First-principles data

r2SCAN+rVV10 gives the reaction MoCl5 → MoCl4* + Cl* at a full inhibitor layer of diethyl disulfide (bound by Et2S2 → 2 C2H5S*; 2.8 per nm²) on clean TiN(100) surface (1.78 nm² of surface per supercell) (remark: not checked against measurements; other bonds change too) a final-state energy with products adsorbed, relative to reactants at infinite separation of -2.29 eV.
rev-vdW-DF2//r2SCAN+rVV10 gives the reaction Mo(CO)5* + H2 → Mo(CO)4(H2)* + CO on OH-terminated amorphous HfO₂ (6.7 groups/nm²) with Mo(CO)₅* from Mo(CO)₆ adsorption (CO given off as the byproduct) (1.19 nm² periodic slab model) (remark: not checked against measurements; one patch of a glass that a learned potential made) a final-state energy with products adsorbed, relative to reactants at infinite separation of 0.77 eV, a reaction energy from the separated reactants to the separated products of 1.11 eV and an energy of desorption of the volatile product of 0.33 eV.
optB88-vdW//r2SCAN+rVV10 gives the reaction [C4H9S]* + Ru(EtCp)2 → EtCp* + [C4H9S]Ru(EtCp) (Ru(EtCp)2 = bis(ethylcyclopentadienyl)ruthenium) at a full inhibitor layer of butanethiol (bound by BuSH + OH* → C4H9S* + H2O; 3.8 per nm²) on disordered RuO<sub>2</sub> layer on Ru(0001), with 3.8 OH per nm² (a model of ruthenium's native oxide) (1.57 nm² of surface per supercell) (remark: not checked against measurements; its electronic state is in doubt; one patch of a glass that a learned potential made) a reaction energy from the separated reactants to the separated products of 3.30 eV.
optB88-vdW//r2SCAN+rVV10 gives the reaction Ru(tmm)(CO)3 → Ru(tmm)(CO)2* + CO* (Ru(tmm)(CO)3 = tricarbonyl(trimethylenemethane)ruthenium) at a full inhibitor layer of (dimethylamino)dimethyl(octyl)silane (bound by SiMe2(nOct)(NMe2) → SiC12H28N* + ½ H2; 1.9 per nm²) on Ru(0001) (clean surface) (1.57 nm² of surface per supercell) (remark: not checked against measurements) a final-state energy with products adsorbed, relative to reactants at infinite separation of -2.38 eV.
r2SCAN+rVV10 gives the reaction [C3H7O]* + Ru(EtCp)2 → EtCp* + [C3H7O]Ru(EtCp) (Ru(EtCp)2 = bis(ethylcyclopentadienyl)ruthenium) at a full inhibitor layer of isopropanol (bound by iPrOH → C3H7O* + ½ H2; 3.4 per nm²), less one molecule per cell, on Cu(111) (clean surface) (1.48 nm² of surface per supercell) (remark: not checked against measurements) a reaction energy from the separated reactants to the separated products of 2.16 eV.
optB88-vdW//r2SCAN+rVV10 gives the reaction [C4H9S]* + HfCl4 → Cl* + [C4H9S]HfCl3 at a full inhibitor layer of butanethiol (bound by BuSH + NH2* → C4H9S* + NH3; 3.4 per nm²), less one molecule per cell, on Si(100)-(2×1), with one NH2 and one H on each dimer, and every NH2 on the same side of the row (1.18 nm² cell) (remark: not checked against measurements) a final-state energy with products adsorbed, relative to reactants at infinite separation of -0.84 eV.
optB88-vdW//r2SCAN+rVV10 predicts that the reaction MoCl5 → MoCl4* + Cl* at a full inhibitor layer of benzoic acid (bound by PhCOOH → C7H5O2* + ½ H2; 2.0 per nm²), less one molecule per cell, on bare W(110) (1.48 nm² cell) (remark: not checked against measurements) has a final-state energy with products adsorbed, relative to reactants at infinite separation of -6.34 eV.
rev-vdW-DF2//r2SCAN+rVV10 predicts that the reaction RuCp2 → Ru(C5H5)* + C5H5* (opening one of the surface's Si-O bonds; RuCp2 = bis(cyclopentadienyl)ruthenium) on (101)-oriented α-cristobalite SiO<sub>2</sub> capped with 4.9 Cl atoms per nm² of surface (1.63 nm² of surface per supercell) (remark: not checked against measurements; other bonds change too) has a final-state energy with products adsorbed, relative to reactants at infinite separation of 5.33 eV.
rev-vdW-DF2//r2SCAN+rVV10 gives the reaction N-H* + Ni(dmap)2 → N-Ni(dmap)* + Hdmap (Ni(dmap)2 = bis(1-dimethylamino-2-propoxo)nickel) on amorphous Si<sub>3</sub>N<sub>4</sub> film surface with NH<sub>2</sub> and NH site densities of 4.3 and 4.3 nm⁻², respectively (2.33 nm² of surface per supercell) (remark: not checked against measurements; a structure isn't fully relaxed; its edge-sharing tetrahedra may be unusually reactive; one patch of a glass that a learned potential made; the slab has a lower form) a final-state energy with products adsorbed, relative to reactants at infinite separation of 0.08 eV and an energy of desorption of the volatile product of 0.77 eV.
HSE06-D3(BJ)//r2SCAN+rVV10 gives the reaction O-H* + Ru(PhEt)(Et-chd) → O-Ru(Et-chd)(PhEt·H)* (Ru(PhEt)(Et-chd) = (1-ethyl-1,4-cyclohexadiene)(ethylbenzene)ruthenium) on a-Si<sub>2</sub>N<sub>2</sub>O surface with 1.7 NH<sub>2</sub> nm⁻², 3.4 OH nm⁻² and 3.4 NH nm⁻² (1.18 nm² of surface per supercell) (remark: not checked against measurements; its edge-sharing tetrahedra may be unusually reactive; one patch of a glass that a learned potential made; the slab has a lower form) an energy of the adsorbed products relative to the separated reactants, with surface annealing of 0.12 eV.
rev-vdW-DF2//r2SCAN+rVV10 predicts that the reaction O-[C4H12NSi]* + Ru(EtCp)2 → O-Ru(EtCp)* + [C4H12NSi]EtCp (Ru(EtCp)2 = bis(ethylcyclopentadienyl)ruthenium) at a full inhibitor layer of bis(dimethylamino)dimethylsilane (bound by SiMe2(NMe2)2 + H* → SiC4H12N* + C2H7N; 2.0 per nm²), less one molecule per cell, on amorphous MoO3 with 4.1 OH per nm² (a model of molybdenum's native oxide) (1.46 nm² cell) (remark: not checked against measurements; one patch of a glass that a learned potential made) has a final-state energy with products adsorbed, relative to reactants at infinite separation of 1.64 eV and a reaction energy from the separated reactants to the separated products of 2.69 eV.